| formula | theory | C-13 Fermi contact constant A_FC at C1 [MHz] | mean number of nuclear memory spins per centre | T2* (Ramsey) [µs] | spin-echo decoherence time T2 [ms] |
|---|---|---|---|---|---|
| NV⁻ center with one Ge atom at the cap site in diamond containing 3.55% ¹³C | VASP (PBE) and PyCCE | 101 | 1.04 | 0.852 | 0.287 |
| NV⁻ in 3C-SiC with back Sn at (−0.7, −0.7, 0)% strain, 2.3% ¹³C and 2.1% ²⁹Si | Our DFT code (PBE, 216 sites) and PyCCE | 81.7 | 0.469 | 0.895 | 1.48 |